monoclinic MoOF3 (#14) by r²SCAN => net magnetic moment μ 0.00 μ_B/atom